First-principles data

crystal, symmetry, method, remark, result
tetragonal AlAgSe₂, "P-4m2, no. 115", PBEsol, -, shear modulus (Hill average) 17.83 GPa; Young's modulus (Hill average) 48.84 GPa; elastic constant C11 93.75 GPa; elastic constant C12 35.23 GPa; elastic constant C13 54.70 GPa; elastic constant C33 85.69 GPa
cubic RhZrAs, "F-43m, no. 216", GAM, -, shear modulus (Hill average) 52.58 GPa; Young's modulus (Hill average) 138.9 GPa; elastic constant C11 175.7 GPa; elastic constant C12 106.2 GPa; elastic constant C44 69.45 GPa; Poisson's ratio (Hill average) 0.321
tetragonal Cs₂N₃Br, "P4/mbm, no. 127", MACE-MPA-0 (machine-learned potential), -, shear modulus (Hill average) 6.03 GPa; Young's modulus (Hill average) 15.70 GPa; elastic constant C11 25.08 GPa; elastic constant C12 14.74 GPa; elastic constant C13 3.99 GPa; elastic constant C33 24.38 GPa
Ga6N3P2As, C222, MACE-MPA-0 (machine-learned potential), -, shear modulus (Hill average) 35.88 GPa; Young's modulus (Hill average) 91.92 GPa; Poisson's ratio (Hill average) 0.281; Vickers hardness (empirical estimate) 5.418 GPa
rhombohedral Bi₄Ir₄TeS₃, "R3, no. 146", PET-OMAD-S (machine-learned potential), -, shear modulus (Hill average) 69.89 GPa; Young's modulus (Hill average) 177.9 GPa; highest zone-centre vibration of the computed cell 314.3 cm⁻¹; energy of mixing from IrBiTe and IrBiS in the P213 structure 47.56 meV/atom; Poisson's ratio (Hill average) 0.273; longitudinal speed of sound in a polycrystal 4.237 km/s
triclinic GaAlRb₂Se₃S, "P1, no. 1", PET-MAD-S 1.6 (machine-learned potential), -, shear modulus (Hill average) 8.55 GPa; Young's modulus (Hill average) 21.77 GPa; highest zone-centre vibration of the computed cell 441.9 cm⁻¹; energy of mixing from Rb2Al2Se3S and Rb2Ga2Se3S in the P1 structure 0.391 meV/atom; Poisson's ratio (Hill average) 0.274; longitudinal speed of sound in a polycrystal 2.773 km/s
tetragonal IrLaCa₂Sr, "P4/mmm, no. 123", PET-OMat-S (machine-learned potential), -, shear modulus (Hill average) 18.69 GPa; Young's modulus (Hill average) 47.28 GPa; elastic constant C11 57.41 GPa; elastic constant C12 17.21 GPa; elastic constant C13 17.42 GPa; elastic constant C33 87.28 GPa
monoclinic AgNCO, "P2₁/m, no. 11", r2SCAN+D3(BJ), -, shear modulus (Hill average) 7.32 GPa; Young's modulus (Hill average) 19.97 GPa; Poisson's ratio (Hill average) 0.364
tetragonal Sn₃YLa₄, "I4/mcm, no. 140", MACE-MPA-0 (machine-learned potential), -, shear modulus (Hill average) 25.07 GPa; Young's modulus (Hill average) 63.29 GPa; elastic constant C11 94.12 GPa; elastic constant C12 34.15 GPa; elastic constant C13 20.59 GPa; elastic constant C33 68.53 GPa
orthorhombic Ag₄Mg₂CaSr, "Pmm2, no. 25", PET-OMat-S (machine-learned potential), -, shear modulus (Hill average) 12.35 GPa; Young's modulus (Hill average) 32.40 GPa; highest zone-centre vibration of the computed cell 240.3 cm⁻¹; Poisson's ratio (Hill average) 0.311; longitudinal speed of sound in a polycrystal 2.986 km/s; transverse speed of sound in a polycrystal 1.563 km/s
AlGaO2, Imm2, PBEsol, doubtful: it relaxed to a cell whose proportions differ from the given one's by over 8%, shear modulus (Hill average) 49.19 GPa; Young's modulus (Hill average) 127.8 GPa; Poisson's ratio (Hill average) 0.299; longitudinal speed of sound in a polycrystal 6.478 km/s; transverse speed of sound in a polycrystal 3.471 km/s; elastic Debye temperature 489.8 K
tetragonal SnMgP, "P4/nmm, no. 129", SevenNet-0 (machine-learned potential), -, shear modulus (Hill average) 10.05 GPa; Young's modulus (Hill average) 27.17 GPa; elastic constant C11 64.98 GPa; elastic constant C12 31.25 GPa; elastic constant C13 22.55 GPa; elastic constant C33 27.10 GPa
V4WRu, P4/mmm, PET-OMat-S (machine-learned potential), -, shear modulus (Hill average) 82.35 GPa; Young's modulus (Hill average) 219.4 GPa; elastic constant C11 364.0 GPa; elastic constant C12 147.8 GPa; elastic constant C13 144.7 GPa; elastic constant C33 361.5 GPa
YNiAlGa, Cmc21, MACE-MPA-0 (machine-learned potential), -, shear modulus (Hill average) 47.19 GPa; Young's modulus (Hill average) 118.5 GPa; energy of mixing from YNiGa2 and YNiAl2 in the Cmcm structure 4.727 meV/atom; Poisson's ratio (Hill average) 0.255; longitudinal speed of sound in a polycrystal 4.987 km/s; transverse speed of sound in a polycrystal 2.859 km/s
tetragonal ZnPt₂Rh, "I4/mmm, no. 139", PET-OMat-S (machine-learned potential), -, shear modulus (Hill average) 62.40 GPa; Young's modulus (Hill average) 169.5 GPa; elastic constant C11 254.1 GPa; elastic constant C12 179.4 GPa; elastic constant C13 169.5 GPa; elastic constant C33 252.8 GPa
rhombohedral Ni₃Fe₄, "R3m, no. 160", EAM (force field), -, shear modulus (Hill average) 51.38 GPa; Young's modulus (Hill average) 139.8 GPa; Poisson's ratio (Hill average) 0.360; longitudinal speed of sound in a polycrystal 5.217 km/s; transverse speed of sound in a polycrystal 2.438 km/s; elastic Debye temperature 367.9 K
TiNb3C2As2, P3m1, PET-MAD-S 1.6 (machine-learned potential), -, shear modulus (Hill average) 114.5 GPa; Young's modulus (Hill average) 283.6 GPa; elastic constant C11 301.7 GPa; elastic constant C12 99.80 GPa; elastic constant C13 127.3 GPa; elastic constant C33 313.9 GPa
tetragonal GaAuZr₄, "P4/mcc, no. 124", PET-OMat-S (machine-learned potential), -, shear modulus (Hill average) 20.39 GPa; Young's modulus (Hill average) 57.38 GPa; elastic constant C11 132.8 GPa; elastic constant C12 88.02 GPa; elastic constant C13 88.49 GPa; elastic constant C33 133.3 GPa
orthorhombic ZnAg₂Ca₃, "Cmmm, no. 65", PET-OMat-S (machine-learned potential), -, shear modulus (Hill average) 16.93 GPa; Young's modulus (Hill average) 43.56 GPa; Poisson's ratio (Hill average) 0.286; longitudinal speed of sound in a polycrystal 3.612 km/s; transverse speed of sound in a polycrystal 1.977 km/s; elastic Debye temperature 222.6 K
monoclinic Zn₂Cd₃MgTe₃Se₃, "Cm, no. 8", MACE-MPA-0 (machine-learned potential), -, shear modulus (Hill average) 15.94 GPa; Young's modulus (Hill average) 42.27 GPa; highest zone-centre vibration of the computed cell 263.7 cm⁻¹; energy of mixing from MgCd3Zn2Se6 and MgCd3Zn2Te6 in the Cm structure 12.97 meV/atom; Poisson's ratio (Hill average) 0.326; longitudinal speed of sound in a polycrystal 3.507 km/s
tetragonal Be₃CdTe₄, "I-42m, no. 121", r2SCAN, -, shear modulus (Hill average) 30.92 GPa; Young's modulus (Hill average) 77.93 GPa; elastic constant C11 84.99 GPa; elastic constant C12 39.50 GPa; elastic constant C13 39.29 GPa; elastic constant C33 81.13 GPa
Ag4Zn4Al3GaTe12, P1, PET-OMat-S (machine-learned potential), -, shear modulus (Hill average) 16.96 GPa; Young's modulus (Hill average) 44.75 GPa; highest zone-centre vibration of the computed cell 317.4 cm⁻¹; energy of mixing from AgZnGaTe3 and AgZnAlTe3 in the Cm structure -0.040 meV/atom; Poisson's ratio (Hill average) 0.319; longitudinal speed of sound in a polycrystal 3.469 km/s
monoclinic Al₂Ga₂InP₃Sb₂, "C2, no. 5", SevenNet-0+D3(BJ) (machine-learned potential), -, shear modulus (Hill average) 20.91 GPa; Young's modulus (Hill average) 56.51 GPa; highest zone-centre vibration of the computed cell 384.4 cm⁻¹; energy of mixing from In3Al2P3Sb2 and Ga3Al2P3Sb2 in the Imm2 structure 4.309 meV/atom; Poisson's ratio (Hill average) 0.352; Vickers hardness (empirical estimate) 3.157 GPa
TiIr5, Cmmm, PET-OMAD-S (machine-learned potential), -, shear modulus (Hill average) 210.6 GPa; Young's modulus (Hill average) 521.1 GPa; Poisson's ratio (Hill average) 0.237; longitudinal speed of sound in a polycrystal 5.547 km/s; transverse speed of sound in a polycrystal 3.255 km/s; elastic Debye temperature 445.2 K